gaseous SiF2(NH2), name: amidodifluorosilicon by ωB97M-V//ωB97X-D3(BJ) -> Si 3s share of the orbital emptied by vertical ionization 33 %, Si 3p share of the orbital emptied by vertical ionization 28 %, N 2p share of the orbital emptied by vertical ionization 18 %, F 2p share of the orbital emptied by vertical ionization 12 %, share of the orbital emptied by vertical ionization that lies outside the free atoms' occupied shells 6 %, root-mean-square radius of the orbital emptied by vertical ionization 1.6 Å